{"formula": "aqueous cleavage of the Si-O bond of Si-OH at a corner of the cube Si8O12, whose other corners bear H (a cluster model of SiO2) by OH⁻", "case": "associative pathway, 3 additional explicit waters, etchant concentration 1 mol/L", "xc": "B3LYP-D4/C-PCM", "remark": "this method missed its lab check", "increase in Gibbs energy at 25 °C across the pair of points setting the barrier in ωB97M-V [kJ/mol]": 76.2}